Calculated properties

Within r2SCAN meta-GGA, the [1-10]-axis Σ11 (332) symmetric tilt CSL boundary with silicon solute atoms in body-centred cubic tungsten (sitting substitutionally on W positions, solute excess counted as 1.06 solute atoms per nm²) is found to have a shortest silicon-tungsten distance of 2.53 Å, a Bader charge of the Si solute of -0.53 e and an increase in normal expansion over the pure, solute-free grain boundary of -0.05 Å.